gas-phase dissociation HfCpH⁺ → HfH + Cp⁺; ωB97M-V//ωB97X-D3(BJ) (remark: not checked against measurements); dissociation energy at 0 K 6.62 eV
O vacancy with 2 added F atoms near the amorphous Al2O3/amorphous In3GaZn2O8 interface, depth in a-Al2O3 = 5.2 Å, relative to interface 1; HISS (remark: one site in one model; a nearby site is lower; a lower state of another sort isn't counted; a lower structure may be missing; not checked against measurements); passivation reaction energy (negative if exothermic) exchanging atoms with F2 molecules (Fermi level at mid-gap of amorphous In3GaZn2O8) -5.88 eV; passivation reaction energy (negative if exothermic) from 2 HF, releasing H2 (Fermi level at mid-gap of amorphous In3GaZn2O8) 0.21 eV
gaseous GeMe3(NEt2), name: (diethylamino)trimethylgermane; binary-encounter-Bethe (BEB) theory on Hartree-Fock orbitals with an ωB97M-V threshold (remark: not checked against measurements); peak total electron-impact ionization cross section 25.2 Å²; electron energy at the peak of the ionization cross section 73 eV
Ir_W substitutional defect in amorphous W50Si20N30, site average; r2SCAN (remark: not checked against measurements; a learned potential made the glass; the glass settled further at some sites); substitution energy (against bulk Ir and bulk W) 0.55 eV
bare Ru(0001) slab, reaction Ru(tmm)(CO)3 → Ru(tmm)(CO)2* + CO* (Ru(tmm)(CO)3 = tricarbonyl(trimethylenemethane)ruthenium) at a full inhibitor layer of acetic acid (bound by AcOH → C2H3O2* + ½ H2; 7.6 per nm²), less one molecule per cell,, 1.57 nm² supercell, gas pressure 10 Pa; transition-state theory on rev-vdW-DF2//r2SCAN+rVV10 (remark: not checked against measurements; from a constrained structure, not a true saddle; the final products' energy is unknown; the inhibitors move aside, over an unknown barrier; with estimated vibrations); log10 of the net rate per site in s⁻¹, ignoring competing reactions (150 °C) -34.6; log10 of the net rate per site in s⁻¹, ignoring competing reactions (250 °C) -28.2; log10 of the net rate per site in s⁻¹, ignoring competing reactions (350 °C) -23.9
CNH2* → CNH* + H* on Cu(111); harmonic transition-state theory on r2SCAN+rVV10//rev-vdW-DF2 (remark: the same calculation in rev-vdW-DF2 missed its lab check on barriers); log10 of the forward rate constant in s⁻¹ (200 °C) -0.7; log10 of the forward rate constant in s⁻¹ (300 °C) 1.7; log10 of the forward rate constant in s⁻¹ (400 °C) 3.4; log10 of the backward rate constant in s⁻¹ (300 °C, per site at unit coverages) -0.6
gas-phase dissociative ionization e⁻ + MoO2(OMe) → MoO(OMe)⁺ + O + 2 e⁻; PBE0-D3(BJ)//ωB97X-D3(BJ) (remark: not checked against measurements); thermochemical threshold energy at 0 K 13.83 eV
R3m phase of InGaZnO4 with antimony impurities occupying 6.25% of the zinc lattice sites (7.7×10²⁰ per cm³), periodically doped crystal, Ga and Zn segregated by layer, neutral dopants in a C_s configuration, cell held at the pristine r2SCAN size and shape, no spin-orbit interaction; r2SCAN (remark: the same calculation in HSE06 missed its lab check); calculated change in the band gap (undoped host with as many electrons in jellium) -0.001 eV; rise of the absorption edge (undoped host with as many electrons in jellium) 1.007 eV; optical effective mass (undoped host with as many electrons in jellium) 0.390 m_e; unscreened plasma energy (undoped host with as many electrons in jellium) 1.65 eV
zinc-blende GaAs (F-43m), interstitial O, with the pure elements as reservoirs; HSE06 (remark: a lower state may be missing; not checked against measurements); formation energy with Fermi level in mid gap -0.58 eV; most stable charge with Fermi level in mid gap 0.00 e; formation energy with Fermi level at valence band top (charge 0) -0.58 eV; formation energy with Fermi level at valence band top (charge -2) 1.90 eV
vacancy-compensated Mg-doped ZrO2 (monoclinic, P21/c) with 6.25% Mg on cation sites and 3.12% vacancies on O sites, 0 GPa, Zr30Mg2O62 quasirandom supercell, single configuration; r2SCAN+rVV10 (remark: not checked against measurements); energy relative to the polar Pca21 phase -38.2 meV per formula unit
an isolated pair of neutral Cr and Hg atoms, lowest electronic state found, spin-unrestricted; scalar-relativistic ωB97M-V (remark: unlike r2SCAN's); net number of unpaired spins (1.2 Å apart) 2; net number of unpaired spins (1.3 Å apart) 4; net number of unpaired spins (1.6 Å apart) 4
Si, Re interstitial, charge -1, spin 1, about Td symmetry, nucleus: Si with 4 Si at 2.36 Å, 6.08 Å from the atom with the most spin, mean of 24 alike; HSE06 (remark: sensitive to the k-mesh); net spin on the atom (in its Voronoi cell) 0.005 electrons; net s spin on the atom (in its PAW sphere) 0.001 electrons; net p spin on the atom (in its PAW sphere) 0.001 electrons
interstitial O in amorphous In-Ga-Zn-O with an In:Ga:Zn atomic ratio of 1:3:6, at a site where it rests at charge 0 as a peroxide ion, with O bonded to Zn at 1.97 Å, In at 2.19 Å, and O bonded to Ga at 1.86 Å, Zn at 2.13 Å, Zn at 2.23 Å; r2SCAN (remark: a learned potential made the glass; not checked against measurements, and a related check on crystals missed; a single hole may be bound too weakly; one site in one model; a lower form of another sort isn't counted); effective correlation energy U -0.48 eV
argutite (GeO2), Ge-site Mo; DD-RSH-CAM; emission width at 300 K (hole capture at charge 0) 0.71 eV
Zr(NMe2)4 adsorbed on β-Si3N4(0001) with 6.0 F and 6.0 NH per nm², coverage 0.67 per nm², intact; ωB97M-V//r2SCAN+rVV10 (remark: not checked against measurements; at best metastable, as a reacted form is lower in r2SCAN+rVV10); adsorption energy (negative if bound) -0.83 eV
polar o-ZrO2 with 6.25% of the cations replaced by Al and 1.56% of the O sites left vacant as compensation, 0% biaxially strained (001) film, disorder represented by a single Zr30Al2O63 SQS, concerted polarization flip via Pbcm as the oxygens pass between cations from one side of their plane to the other; r2SCAN+rVV10 (remark: this method missed its lab check; real films switch at far lower fields); intrinsic coercive field from the path's steepest slope (forward) 16.4 MV/cm; intrinsic coercive field from the path's steepest slope (backward) 12.4 MV/cm
aqueous cleavage of the Si-O bond of Si(OSiH3)2(CH3)-OSiH3 (a cluster model of a low-k organosilicate) by HF with acetic acid, explicit solvation by 3 extra waters, 1 molar etchant in preassociated form, associative channel; r2SCAN-D4/SMD//B3LYP-D4 (remark: this method missed its lab check); Gibbs energy of the reactant complex relative to the separated reactants (25 °C) 28.5 kJ/mol; Gibbs energy of the first transition state relative to the separated reactants (Si-F forms and 2 H transfers, 25 °C) 66.4 kJ/mol; Gibbs energy of the first intermediate relative to the separated reactants (adduct, 25 °C) 60.6 kJ/mol; Gibbs energy of the second transition state relative to the separated reactants (H transfer, 25 °C) 58.6 kJ/mol; Gibbs energy of the second intermediate relative to the separated reactants (adduct, 25 °C) 52.0 kJ/mol; Gibbs energy of the product complex relative to the separated reactants (25 °C) 23.6 kJ/mol
gas-phase reaction GeCl3(NHiPr) → GeCl3(NH2) + propene; transition-state theory on PBE0-D3(BJ) (remark: not checked against measurements); log10 of the high-pressure rate constant in s⁻¹ (200 °C) -17.1; log10 of the high-pressure rate constant in s⁻¹ (300 °C) -11.7; log10 of the high-pressure rate constant in s⁻¹ (400 °C) -7.9
solid Zr(C14H20OSi2)Br2 (C14H20OSi2 has SMILES C[Si](C)(O[Si](C)(C)[c-]1cccc1)[c-]1cccc1), molecular solid, space group: P21/c, formula units per primitive cell: 4; rev-vdW-DF2; mean Zr-Br bond length 2.617 Å; mean Zr-C bond length 2.520 Å; shortest intermolecular O-H contact 2.40 Å; shortest intermolecular C-H contact 2.68 Å; shortest intermolecular Si-H contact 3.15 Å
Si(001)-(2×1) with spectator H adatoms and a single Ga atom buried directly below the reaction site, reaction Ge2H6(g) → GeH3* + GeH3* (dissociative adsorption) at the two atoms of one dimer (bare Si and bare Si), surface supercell of 2.36 nm²; HSE06-D3(BJ)//r2SCAN+rVV10 (remark: r2SCAN+rVV10 missed its lab check on barriers); activation barrier (from the adsorbed state) 0.55 eV; transition-state energy (relative to the separated reactants) -0.06 eV; overall barrier (largest rise from any state to a later one) 0.55 eV
methylated a-SiO2 (SiOCH model) with 2.8 Si-CH3 and 1.4 OH per nm², reaction O-H* + CoCp2 → O-Co(C5H5)* + CpH (CoCp2 = bis(cyclopentadienyl)cobalt) at a full inhibitor layer of (dimethylamino)trimethylsilane (bound by SiMe3(NMe2) + H* → SiC3H9* + C2H7N; 0.7 per nm²), supercell area of 1.45 nm²; r2SCAN+rVV10 (remark: one patch of a glass that a learned potential made; the slab may have a lower form); reacting H-C distance at the transition state 1.38 Å; reacting Co-O distance at the transition state 1.92 Å; reacting O-H distance at the transition state 1.24 Å; reacting Co-C distance at the transition state (shortest of 5) 2.15 Å; reacting Co-C distance at the transition state (longest of 5) 3.40 Å
CH3C(O)OOH + GeH(SiH3)3 → CH3COOH + GeH(SiH3)2(OSiH3) (in water), un-ionized molecules at 1 M in pure water, without explicit solvation; LC-ωPBE-D3(BJ)/SMD//B3LYP-D4 (remark: checked against only a few measurements); Gibbs energy of reaction at 25 °C -408.0 kJ/mol
N_O in amorphous In-Ga oxide (In:Ga = 2:1), O site originally coordinated by two Ga (1.92, 1.94 Å) and one In (2.06 Å), Fermi level at the CBM, referenced to ½N2 and ½O2; HSE06 (remark: a learned potential made the glass; not checked against measurements, and a related check on crystals missed; a single hole may be bound too weakly; one site in one model); formation energy (charge 0) 4.21 eV
C–Mo pair (neutral atoms, isolated), lowest state identified, spin-unrestricted SCF; scalar-relativistic r2SCAN; net number of unpaired spins (0.4 Å apart) 0.00; net number of unpaired spins (0.45 Å apart) 0.00; net number of unpaired spins (0.5 Å apart) 0.00; net number of unpaired spins (0.6 Å apart) 0.00; net number of unpaired spins (0.7 Å apart) 2; net number of unpaired spins (0.8 Å apart) 2
cuprite (Cu2O), O-site N, ground-state structure at each charge state q; HSE06 (remark: the supercell may bias an open shell's anisotropy; not checked against measurements); transition level above the valence band top at a hydrostatic volume change of -1.5% (+1/0) 0.050 eV; transition level above the valence band top at a hydrostatic volume change of +1.5% (+1/0) 0.053 eV; transition level above the valence band top at -2% biaxial strain in the (001) plane in the most favourable orientation (+1/0) 0.041 eV; transition level above the valence band top at -1% strain under uniaxial stress along [110] in the most favourable orientation (+1/0) 0.030 eV; transition level above the valence band top at +1% strain under uniaxial stress along [110] in the most favourable orientation (+1/0) 0.035 eV
amorphous In-Zn oxide (In:Zn = 5:1), hydroxyl's O at interstitial H (charge -1; with two electrons trapped on metals); HSE06 ΔSCF on r2SCAN geometries (remark: a learned potential made the glass; most sites may ionize in a larger cell; most sites include a lasting rearrangement of the glass; most sites are probably less stable than at charge +1); scatter (1σ) of the core-level O 1s binding-energy shift (over 8 sites) 0.40 eV
ionizing collision of an electron with a free VOBr3 molecule producing VOBr2 + Br⁺ + 2e; B2GP-PLYP-D3(BJ)//ωB97X-D3(BJ) (remark: not checked against measurements); thermochemical threshold energy at 0 K 15.05 eV
Co(0001) (clean surface), Ru atom (in C8H10O2Ru; bonded to 6 C, and to 2 Co of the surface) of the adsorbed product of the step Ru(dmbd)(CO)3 → Ru(dmbd)(CO)2* + CO* (dmbd = 2,3-dimethylbutadiene), surface concentration Γ = 1.19 nm⁻²; r2SCAN ΔSCF on r2SCAN+rVV10 geometries (remark: its lab check passed, but had no case like this; its calibration, in a metal, may not carry over; the product may have lower forms; less sure for a transition metal in a compound); core-level Ru 3d5/2 binding energy (from the Fermi level, calibrated to one measured line) 280.03 eV
wurtzite Al0.67Sc0.33N with 16.7% B on the cation sublattice, film orientation (0001), biaxial strain -2%, one Al24Sc16B8N48 SQS, switching path: uniform, via layered hexagonal; PBEsol (remark: the same calculation in r2SCAN+rVV10 missed its lab check; real films switch at far lower fields); intrinsic coercive field from the path's steepest slope (forward) 30.5 MV/cm; intrinsic coercive field from the path's steepest slope (backward) 23.0 MV/cm
decomposition of adsorbed CCCCC to adsorbed CCCC and adsorbed atomic carbon on the Rh(211) surface; rev-vdW-DF2 (remark: this method missed its lab check); activation barrier from the adsorbed reactant 1.12 eV
gaseous InMe(StBu), name: (tert-butanethiolato)(methyl)indium; ωB97M-V//ωB97X-D3(BJ) (remark: not checked against measurements); adiabatic ionization energy 6.07 eV
gaseous SiMe3(SMe), name: (methanethiolato)trimethylsilane; ωB97M-V without VV10//ωB97X-D3(BJ); dipole moment 1.65 D